Calculated properties

A (001)-oriented surface of chalcopyrite cadmium tin phosphide in I$\bar{4}$2d, tetragonal was studied in r2SCAN, where its surface formation energy equals 0.72 J/m^2.
As8 Bi14 S12 Sn1 Tc1 in P3m1 was studied in r2SCAN+rVV10, where its maximum local moment m$_{max}$ equals 2.01 Bohr magnetons, its saturation magnetisation μ_0M_s equals 0.00 T and its energy gain of the FM state over the most stable alternative spin configuration equals -27 meV per magnetic atom.
Within r2SCAN+rVV10, KLaAuAs in P4/mmm is found to have a bulk modulus of 43 GPa.
GdPaO$_{4}$ (gadolinium protactinium oxide) in P4/mmm, tetragonal was studied in r2SCAN, where its shear modulus μ equals 87 GPa and its Young's modulus equals 230 GPa.
Within r2SCAN, a (20-21)-oriented TbIr3B2 surface in P6/mmm is found to have a workfunction of 4.28 eV.
A (100)-oriented surface of zinc-blende manganese(II) telluride was studied in r2SCAN+rVV10, where its surface formation energy equals 0.51 J/m^2.
Within PBEsol, Li2Ni2Ga2Si in R-3m is found to have a theoretical density of 5.92 g/cc, a decomposition energy (negative if stable) of 66 meV atom⁻¹ and a DOS(E$_{F}$) of 0.23 per eV per atom.
Within r2SCAN+U+rVV10, PdV$_{2}$F$_{12}$ (palladium vanadium fluoride) in P$\bar{1}$, triclinic is found to have an E$_{exf}$ of 15.8 meV/Å².
Within r2SCAN, Au$_{4}$HgSb$_{12}$ (gold mercury antimonide) in Im$\bar{3}$, cubic is found to have an average volume per atom of 27.7 Å³/atom.
Within r2SCAN, LiGdCd$_{10}$O$_{8}$S$_{4}$ in P1, triclinic (remark: the magnetic order is undecided) is found to have a magnetic moment of 0.29 μ_B/atom.
Within r2SCAN, a (010)-oriented surface of Mg$_{8}$Zn$_{3}$GaSe$_{12}$ (magnesium zinc gallium selenide) in Cm, monoclinic is found to have a surface formation energy of 0.46 J/m^2.
Within r2SCAN+rVV10, HgAu$_{2}$SiTe$_{4}$ in P$\bar{4}$, tetragonal is found to have a formation energy from the elements of -0.03 eV per atom.
Within r2SCAN, the (10-10) surface of Co3Ru in P-6m2 is found to have a surface formation energy of 2.26 J/m^2.
Within r2SCAN, GeSiP$_{2}$ in R3m, rhombohedral is found to have a formation energy from the elements of -0.09 eV per atom.
Ta4W2AuTe in Cmcm was studied in r2SCAN, where its magnetic moment equals 0.00 μ_B/atom.
Within r2SCAN, Zn$_{2}$SnGeN$_{4}$ in Pmn2$_{1}$, orthorhombic is found to have a magnetic moment of 0.00 μ_B/atom.